Calculated properties

compound, space group, case, method, result
O1-CoO2, -, "isolated sheet, 3 monolayers", vdW-DF-cx, N(E) within ~0.2 eV of E_F 0.926 states/eV per atom; spin polarisation of the electronic states near the Fermi level -38.75 %; largest local magnetic moment (spin contribution) 0.540 μB
InCd3, R-3m, "(10-10) face, thickness t = 5.8 Å", r2SCAN, N(E) within ~0.2 eV of E_F 0.371 states/eV per atom
SnAgAu2, Cmcm, -, LDA, N(E) within ~0.2 eV of E_F 0.300 states/eV per atom
AlInNSb, P3m1, -, r²SCAN+D3(BJ), N(E) within ~0.2 eV of E_F 0.201 states/eV per atom